When CoZrN2Cl [F222] is calculated with SevenNet-l3i5 (machine-learned potential) (remark: doubtful), the E$_{form}$ is -0.5 eV/atom.
When GaAl$_3$N$_4$ [Pm] (Pm-type order, 38% pairs of dissimilar atoms) is calculated with PET-OMat-S (machine-learned potential), the E$_{form}$ is -1.2 eV/atom.
We ran DFT-LDA on Fe$_3$Co$_2$Pt [P4/mmm] (remark: doubtful: it includes the strain energy of another functional's geometry) and found that its E$_{form}$ is 0.0 eV/atom.
When Rb$_2$PbCuBr$_6$ [Fm-3m] is calculated with r2SCAN meta-GGA, the E$_{form}$ is -1.3 eV/atom.
We ran PET-MAD-S 1.6 (machine-learned potential) on Rb$_5$NaSe$_3$ [P-62m] and found that its E$_{form}$ is -1.1 eV/atom.
When Cs2FBr [R-3m] is calculated with PET-MAD-S 1.6 (machine-learned potential), the E$_{form}$ is -2.5 eV/atom.
We ran PET-OMat-S (machine-learned potential) on Ru2GeSi [Pmn21] and found that its E$_{form}$ is -0.4 eV/atom.
We ran r2SCAN meta-GGA on MgHgS$_2$ [P4/mmm] (remark: doubtful: it includes the strain energy of another functional's geometry) and found that its E$_{form}$ is -0.8 eV/atom.
We ran r2SCAN+rVV10 on Ni6SiS2 [I4mm] (remark: doubtful: it includes the strain energy of another functional's geometry) and found that its E$_{form}$ is -0.4 eV/atom.
When BeZnSe$_2$ [P3m1] is calculated with MACE-MPA-0 (machine-learned potential), the E$_{form}$ is -0.7 eV/atom.
We ran rVV10 on CsLiCuF$_4$ [P4/mmm] and found that its E$_{form}$ is -2.3 eV/atom.
When BaHF [F-43m] is calculated with DFT-LDA, the E$_{form}$ is -2.4 eV/atom.